gaseous YI3⁻, doublet, anion of: yttrium triiodide; ωB97X-D3(BJ); Y-I distance (center to ligand): 2.845 Å; I-Y-I angle: 120 degrees